crystal; system; method; remark; core-level Zr 3d5/2 binding energy (from the vacuum level of the adsorbate-free surface, calibrated to one measured line) [eV]
hydroxylated monoclinic ZrO2(-111) surface (4.5 bridging OH/nm²); "surface Zr atom (bonded to 6 O, and to O of the adsorbate; 1.6 Å below the adsorbate-free surface's top heavy atom) beside reacted BuPO3H2 (split into C4H10O3P (on Zr) and H (on O)), adsorbate coverage of 0.75 per nm²"; r2SCAN ΔSCF on r2SCAN+rVV10 geometries; "its lab check passed, but had no case like this; its calibration, in a metal, may not carry over; other products may be lower; less sure for a transition metal in a compound"; 185.87